Computed values

Q: What does DFT-r2SCAN give for MnP-type PdGe?
A: The mean absorption cross section per unit volume of a small sphere in water at wavelengths from 700 to 1350 nm is 5.7 μm² per μm³ and the mean absorption cross section per unit volume of a small sphere in water at wavelengths from 400 to 700 nm is 13.8 μm² per μm³.

Task: estimate the G0W0 from r2SCAN result for Li₃AgS₂ (Ibam, no. 72) (start: r²SCAN).
Answer: min. E_g^dir (G0W0, r2SCAN start) 3.59 eV and offset of the smallest direct gap above the band gap in G0W0 starting from r2SCAN 0.00 eV

Task: estimate the r2SCAN, of the electrons alone, at long wavelengths result for In2Sn17 (P1).
Answer: index of refraction 4.533 and birefringence 0.570

Task: estimate the DFT-r2SCAN result for MgCN₂ (R3̄m, no. 166).
Answer: ΔE_f -0.75 eV/atom
In experiments on it, the formation enthalpy is -61 kcal/mol (298 K).

Q: What does DFT-r2SCAN give for Sc₂B₃H (Cmcm, no. 63)?
A: The calculated energy band gap is 0.00 eV.

Q: What does DFT-r2SCAN give for BaTeO3 (R3c)?
A: The theoretical density is 5.84 g cm⁻³, the ΔE vs. competing phases is 44 meV/atom and the cohesive energy E_c is 4.62 eV/atom.

Task: estimate the DFT-r2SCAN result for NaLiW₂N₂F₈ (P4̄, no. 81).
Answer: magnetization M 0.00 Bohr magnetons per atom

Q: What does r2SCAN+rVV10 give for Re₂Sb₄O₁₃ (P1̄, no. 2)?
A: The magnetization M is 0.00 Bohr magnetons per atom.

Task: estimate the r2SCAN+rVV10 result for Rb₂AgBiF₆ (Fm3̄m, no. 225).
Answer: theoretical density 5.14 g cm⁻³, ΔE vs. competing phases 73 meV/atom and cohesive energy E_c 3.73 eV/atom

Task: estimate the an optimally tuned hybrid (PBE-based, with a spin-orbit correction) result for KAu(SH)₂ (C2, no. 5).
Answer: excess of the minimum direct energy gap over E_g as predicted by the optimally tuned hybrid 0.00 eV

Q: What does DFT-r2SCAN give for KZnScTe₃ (Cmmm, no. 65)?
A: The calculated energy band gap is 1.25 eV.

Q: What does DFT-PBE give for LiLuO₂ (I4₁/amd, no. 141)?
A: The minimum directional electron effective mass is 0.35 m₀, the maximum directional electron effective mass is 0.50 m₀, the electron effective mass for density of states calculations is 0.44 m₀, the energy separation to the next conduction band at the CBM is 0.82 eV, the minimum CB to CB+1 separation ΔE_min around the CBM is 0.76 eV and the effective hole mass m_h* along the direction of smallest mass is 0.78 m₀.